| Crystal | Space group | System | Functional | Remark | Result |
|---|---|---|---|---|---|
| pseudowollastonite (CaSiO3) | C2/c, monoclinic | Va_{Ca} center, site at 0 0 0, multiplicity 4, Wyckoff letter a | r2SCAN with HSE06 band edges | further charges may be stable | unpaired electron number in the q = -1 state 1; unpaired electron number in the q = -2 state 0.00 |
| InNbO4 | P2/c, monoclinic | F_{O} center, Wyckoff position 4g (0.24, 0.12, 0.6) | r2SCAN with HSE06 band edges | further charges may be stable | unpaired electron number in the q = +1 state 0.00; unpaired electron number in the q = 0 state 1 |
| ScInO3 | R-3, rhombohedral | Mg_{Sc} center | r2SCAN with HSE06 band edges | - | unpaired electron number in the q = +2 state 1; unpaired electron number in the q = +1 state 0.00; unpaired electron number in the q = 0 state 1; unpaired electron number in the q = -1 state 0.00 |
| Li2CdSiS4 | Pmn21 | Si vacancy | r2SCAN with HSE06 band edges | further charges may be stable | unpaired electron number in the q = +2 state 0.00; unpaired electron number in the q = +1 state 1; unpaired electron number in the q = 0 state 0.00; unpaired electron number in the q = -2 state 0.00; unpaired electron number in the q = -4 state 0.00 |
| ordered AgAlTe1.5S0.5 | C2, monoclinic | Mg_{Al} center | r2SCAN+rVV10 with HSE06 band edges | - | unpaired electron number in the q = 0 state 1; unpaired electron number in the q = -1 state 0.00 |
| Mg2ZnO3 | P-3m1 | interstitial O | r2SCAN with HSE06 band edges | - | unpaired electron number in the q = +1 state 1; unpaired electron number in the q = 0 state 0.00; unpaired electron number in the q = -2 state 0.00 |
| Mg2CdSeS2 | Cmc21, orthorhombic | N_{S} center | r2SCAN+rVV10 with HSE06 band edges | - | unpaired electron number in the q = +2 state 1; unpaired electron number in the q = +1 state 0.00; unpaired electron number in the q = 0 state 1; unpaired electron number in the q = -1 state 0.00 |
| Ca2Mg2GeSi | P4mm | N on Si's site | r2SCAN with HSE06 band edges | - | unpaired electron number in the q = +1 state 0.00; unpaired electron number in the q = 0 state 1 |
| Ba2CaC6O6N6 | R-3, rhombohedral | Si_{N} center | r2SCAN with HSE06 band edges | - | unpaired electron number in the q = +3 state 0.00; unpaired electron number in the q = +2 state 1; unpaired electron number in the q = +1 state 0.00; unpaired electron number in the q = 0 state 1; unpaired electron number in the q = -1 state 0.00 |
| Ca2ZrO4 | Pbam | Ca vacancy | r2SCAN with HSE06 band edges | further charges may be stable | unpaired electron number in the q = +2 state 0.00; unpaired electron number in the q = -1 state 1; unpaired electron number in the q = -2 state 0.00 |
| LiNbO3-type ZnSnO3 | R3c | Li on Zn's site | r2SCAN with HSE06 band edges | - | unpaired electron number in the q = +1 state 0.00; unpaired electron number in the q = 0 state 1; unpaired electron number in the q = -1 state 0.00 |
| CsAgHfTe3 | P21/m, monoclinic | Va_{Te} center, 2e site (0.53, 0.25, 0.87) | r2SCAN+rVV10 with HSE06 band edges | further charges may be stable | unpaired electron number in the q = +2 state 0.00; unpaired electron number in the q = +1 state 1 |
| CaAl2SiO6 | Cc | N on O's site, site 4a at 0.4 0.09 0.63 | r2SCAN with HSE06 band edges | - | unpaired electron number in the q = +2 state 1; unpaired electron number in the q = +1 state 0.00; unpaired electron number in the q = 0 state 1; unpaired electron number in the q = -1 state 0.00 |
| Rb2PtCl6 | Fm-3m, cubic | Ba_{Rb} center | r2SCAN+rVV10 with HSE06 band edges | further charges may be stable | unpaired electron number in the q = +1 state 0.00; unpaired electron number in the q = 0 state 1 |
| ScAlO3 perovskite | Pnma | Eu on Sc's site | r2SCAN with HSE06 band edges | - | unpaired electron number in the q = +1 state 5; unpaired electron number in the q = 0 state 6; unpaired electron number in the q = -1 state 7 |
| Na3Ag3W2O6F6 | R-3, rhombohedral | Ni_{W} center | r2SCAN with HSE06 band edges | - | unpaired electron number in the q = +2 state 0.00; unpaired electron number in the q = +1 state 1; unpaired electron number in the q = 0 state 2; unpaired electron number in the q = -1 state 1; unpaired electron number in the q = -2 state 0.00; unpaired electron number in the q = -4 state 2 |